Simulation summary

[HSE12s+SOC] tetragonal TiAuIn₂ [P4/mmm], uniaxial strain ε = -2.4% along [001]: lowest optical phonon at the zone centre (negative if imaginary) = 55.89 cm⁻¹
[PET-OMat-S+D3(BJ) (machine-learned potential)] beta-SeO2 [Pmc21]: lowest optical phonon at the zone centre (negative if imaginary) = 24.86 cm⁻¹
[r2SCAN meta-GGA] rhombohedral Ba₂CuO₂F [R-3m], -1% (0001) biaxial strain: volume = 21 Å³ per atom
[DFT (PBEsol)] FrK2F3 [P-3m1], +1.2% uniaxial strain along [0001]: theoretical smallest direct gap = 5.316 eV
[DFT-LDA] Ti2CrN [R-3m]: density of states within about 0.2 eV of the Fermi level = 1.067 states/eV per atom, mean Fermi velocity = 1.918 10⁵ m/s, spin polarisation near the Fermi level = 5.69 %, largest spin moment on one atom = 0.498 μB
[DFT (PBEsol)] trigonal InGa₅P₃Sb₃ [P3m1]: lowest optical phonon at the zone centre (negative if imaginary) = 24.69 cm⁻¹
[rev-vdW-DF2] B82-Zr₂Al [P6₃/mmc]: lowest optical phonon at the zone centre (negative if imaginary) = 103.6 cm⁻¹
[DFT (PBEsol)] tetragonal TiSiO₄ [I-4]: lattice constant a = 5.578 Å, lattice constant c = 7.889 Å, density = 1.893 g/cm³, mean distance to the nearest neighbour = 1.651 Å, longest distance from O to its first shell of neighbours = 1.794 Å